YHfPd2 in R-3m by DFT (r2SCAN) => volume per atom 20.7 Å³/atom
Ti$_2$CoIr in P4/mmm by DFT (r2SCAN) => volume per atom 14.3 Å³/atom
Cs5PbS4 in Pmmn by r2SCAN+rVV10 => volume per atom 44.1 Å³/atom
AgSiF₆ in #2 by DFT (r2SCAN) => volume per atom 12.1 Å³/atom